Computed values

ilmenite TiFeO3 in #148 by revTPSS (remark: doubtful: it includes the strain energy of another functional's geometry) → energy relative to the Cmcm phase -96.21 meV/atom
SrRuO3 in I4/mcm by DFT (PBEsol) (remark: doubtful: it includes the strain energy of another functional's geometry) → energy relative to the Cmcm phase -30.36 meV/atom